DFT results

Within DFT (r2SCAN), Al1 S5 Sr2 Y1 in Cmc21 is found to have a vib. free energy (50 K) of 37 meV/atom, a vib. free energy (100 K) of 34 meV/atom, a vib. free energy (200 K) of 18 meV/atom, a vib. free energy (298 K) of -9 meV/atom, a vib. free energy (600 K) of -133 meV/atom and a vib. free energy (1000 K) of -355 meV/atom.
Within r2SCAN and r2SCAN+rVV10, wurtzite CdS in P63mc is found to have an ordinary index of refraction n_o (E ⊥ c) of 2.317 and a n (E ∥ c) of 2.333. Measurements on it find a refractive index of 2.336 (hexagonal, at 1000 nm, in the basal plane) and a refractive index of 2.32 (wurtzite, at 1400 nm, along c, 300 K).
Within DFT (r2SCAN), Ba1 Ga1 O1 P1 in P3m1 is found to have an average on-site IFC (Ba) of 101 N/m, an average on-site IFC (Ga) of 173 N/m, an average on-site IFC (P) of 126 N/m and an average on-site IFC (O) of 145 N/m.
Within DFT (r2SCAN), Ru3 Ta1 in Pm-3m is found to have a SC gap of 0.97 meV, a spread in the pairing gap Δ of 59 %, a London penetration depth λ_L of 33 nm, a ξ of 74 nm, a γ (with electron-phonon mass enhancement) of 16 mJ/(K² mol of formula units) and a density of states at the Fermi level for both spins of 0.97 per eV per atom.